| compound | symmetry | case | functional | remark | result |
|---|---|---|---|---|---|
| an isolated pair of neutral Ir atoms | - | lowest electronic state found, relative to the separate atoms | scalar-relativistic PBE0 | not checked against measurements | E_int at R = 1 Å 307.3 eV |
| alpha-SnO | P4/nmm | interstitial Mo | r2SCAN+rVV10 | this charge state isn't settled | d_min(Mo–O), q = +1 2.05 angstrom |
| amorphous Si3N4 surface with 4.3 NH2 nm⁻² and 4.3 NH nm⁻² | - | reaction N-H* + Ru(EtCp)(dmpd) → N-Ru(EtCp)* + Hdmpd (Ru(EtCp)(dmpd) = (2,4-dimethylpentadienyl)(ethylcyclopentadienyl)ruthenium) at a full inhibitor layer of butanal (bound by butanal → C4H8O*; 0.9 per nm²), 1.16 nm² periodic slab model | optB88-vdW//r2SCAN+rVV10 | not checked against measurements; from a constrained structure, not a true saddle; its edge-sharing tetrahedra may be unusually reactive; one patch of a glass that a learned potential made; the slab has a lower form | E_TS − E(separated reactants) 0.19 eV; change in transition-state energy due to the inhibitor (inhibited − uninhibited, most favorable site on each) 0.13 eV |
| the reaction Co(CO)(NO)* → Co(CO)* + NO* on Co/Si-terminated CoSi2(110) | - | - | harmonic transition-state theory on r2SCAN+rVV10//rev-vdW-DF2 | the same calculation in rev-vdW-DF2 missed its lab check on barriers | log10 k_f(200 °C) in s⁻¹ 10.8; log10 k_f(300 °C) in s⁻¹ 11.1; log10 k_f(400 °C) in s⁻¹ 11.4; log10 of the reverse rate constant in s⁻¹ at 300 °C, per site at unit coverages 1.6 |